First-principles data

Ba4Zr3PbO12 in Im-3m, +1.6% [111] uniaxial strain
functional: r2SCANh
calculated band gap: 3.67 eV

Li2TlAsTe4 in I-42m
functional: PBEsol
remark: doubtful: the gap is so narrow that the bands may be crossed or inverted
calculated band gap: 0.07 eV

Sc2ZnGeN4 in I-4, (110) in-plane biaxial strain of +2.4%
functional: HSE06
calculated band gap: 3.83 eV

RbKLi2Te2 in P4mm
functional: PBEsol+D3
calculated band gap: 2.14 eV